V-W-Pd compound VW<sub>2</sub>Pd<sub>12</sub> [I4/m, #87]
functional: PBEsol
heat of formation: -0.2 eV/atom

In<sub>2</sub>Te<sub>4</sub>S [C2/m, #12]
functional: LDA
remark: doubtful: it includes the strain energy of another functional's geometry
heat of formation: -0.1 eV/atom

ordered Pd<sub>5</sub>AuSb<sub>0.5</sub>As<sub>0.5</sub> [I4/mmm, #139]
functional: r2SCAN
heat of formation: -0.3 eV/atom

Hf3ZrN4O2 [Amm2]
functional: HSE06
heat of formation: -2.4 eV/atom

W-Pd-Pt compound W<sub>2</sub>Pd<sub>3</sub>Pt<sub>3</sub> [C222, #21]
functional: SOGGA
heat of formation: -0.2 eV/atom

CsZnAs (cesium zinc arsenide) [C2/m, #12]
functional: r2SCAN+SOC
remark: doubtful: it includes the strain energy of another functional's geometry
heat of formation: -0.6 eV/atom

Ta-W-Mo compound Ta<sub>3</sub>W<sub>2</sub>Mo [Cmmm, #65]
functional: PET-OMAD-S (machine-learned potential)
heat of formation: -0.1 eV/atom

Ca-Ir-Ga-Sn compound CaIrGaSn [Cmc2<sub>1</sub>, #36]
functional: PET-OMAD-S (machine-learned potential)
heat of formation: -0.6 eV/atom

MgRuCoSi (magnesium ruthenium cobalt silicide) [F-43m, #216]
functional: r2SCAN
heat of formation: -0.3 eV/atom

Zr-Ag-In compound Zr<sub>5</sub>AgIn<sub>4</sub> [P4/mmm, #123]
functional: optB88-vdW
remark: doubtful: it includes the strain energy of another functional's geometry
heat of formation: -0.3 eV/atom

ordered Cd<sub>0.2</sub>Hg<sub>0.4</sub>Mg<sub>0.4</sub>S<sub>0.8</sub>Se<sub>0.2</sub> [Imm2, #44]
functional: PBEsol
heat of formation: -0.7 eV/atom

Pb<sub>4</sub>Si<sub>4</sub>Ge<sub>3</sub>C<sub>5</sub> [Imm2, #44]
functional: SCAN
remark: doubtful: it includes the strain energy of another functional's geometry
heat of formation: 0.6 eV/atom

Sc-Zr-Co compound ScZr<sub>2</sub>Co [Pnma, #62]
functional: LDA
remark: doubtful: it includes the strain energy of another functional's geometry
heat of formation: -0.2 eV/atom

V<sub>2</sub>CoNi<sub>2</sub>Si<sub>4</sub> (vanadium cobalt nickel silicide) [P3m1, #156]
functional: MACE-MPA-0 (machine-learned potential)
heat of formation: -0.2 eV/atom

La-Cu-Ga compound LaCuGa<sub>3</sub> [I4mm, #107]
functional: PBEsol
heat of formation: -0.6 eV/atom

PtV2Se6 [C2/m], sheet, 1 layer
functional: r2SCAN+D3(BJ)
heat of formation: -0.6 eV/atom

PbMg<sub>2</sub>Se<sub>2</sub>Te [Cmc2<sub>1</sub>, #36]
functional: LDA
remark: doubtful: it includes the strain energy of another functional's geometry
heat of formation: -0.8 eV/atom

PdTl<sub>2</sub>ClBr<sub>3</sub> [Amm2, #38]
functional: r2SCAN
heat of formation: -0.9 eV/atom

Sn<sub>3</sub>SbBi<sub>3</sub> [P-1, #2]
functional: vdW-DF-cx
remark: doubtful: it includes the strain energy of another functional's geometry
heat of formation: 0.0 eV/atom

Ag<sub>3</sub>Ge (silver germanide) [P6<sub>3</sub>/mmc, #194]
functional: PBEsol
heat of formation: 0.1 eV/atom

MgRhCuSn [F-43m]
functional: LDA
remark: doubtful: it includes the strain energy of another functional's geometry
heat of formation: -0.3 eV/atom

Ir-Rh compound Ir<sub>2</sub>Rh [I4/mmm, #139]
functional: SevenNet-0 (machine-learned potential)
heat of formation: 0.0 eV/atom

ScSe (scandium monoselenide) [P-6m2, #187]
functional: HSE06
remark: doubtful: it includes the strain energy of another functional's geometry
heat of formation: -1.7 eV/atom

CsAgBiCl6 [C2]
functional: PBEsol
heat of formation: -1.1 eV/atom

arsenopyrite-type FeAsTe
functional: PBEsol
heat of formation: -0.3 eV/atom

HfTiFeIr [F-43m]
functional: r2SCAN
remark: doubtful: it includes the strain energy of another functional's geometry
heat of formation: -0.7 eV/atom

AlNb<sub>6</sub>Si<sub>2</sub>C<sub>3</sub> [Cmcm, #63]
functional: vdW-DF-C09
remark: doubtful: it includes the strain energy of another functional's geometry
heat of formation: -0.6 eV/atom

Cu-In-Ga compound CuInGa<sub>3</sub> [P2<sub>1</sub>/m, #11]
functional: r2SCAN+SOC
heat of formation: 0.0 eV/atom

Mg2Zn4SSe5 [P3m1]
functional: SOGGA
heat of formation: -0.8 eV/atom

Hf6CoIn2 [P-62m]
functional: r2SCAN
heat of formation: -0.3 eV/atom

RhPt2Cu8 [C2/m]
functional: PBEsol
heat of formation: 0.0 eV/atom

Al<sub>2</sub>S<sub>3</sub> (aluminium sulphide) [C2/m, #12]
functional: PBEsol
heat of formation: -1.1 eV/atom
observed: Al2S3 (P61): formation enthalpy -172.9 kcal/mol (298 K, combustion microbomb calorimetry)